formula	system	method	remark	activation energy for migration of interstitial H along [1̄01] [eV]	activation energy for migration of interstitial H along [12̄1] [eV]
H diffusion along the coincidence interface of Cu(111) with N-terminated WC-type TaN(0001)	4:3 supercell match, relative rotation 30°, with the strain (-0.6% and -0.6%) applied to TaN	PBEsol	the same calculation in r2SCAN missed its lab check; an idealized interface	0.39	0.39